Computed values

Ga3InSe4 (space group No. 8), ultrathin sheet, 1 layer
functional: r²SCAN+D4
remark: doubtful: it includes the strain energy of another functional's geometry
ΔE_f: -0.61 eV atom⁻¹

Zn3Hf3N (space group No. 227)
functional: vdW-DF-cx
remark: doubtful: it includes the strain energy of another functional's geometry
ΔE_f: -0.88 eV atom⁻¹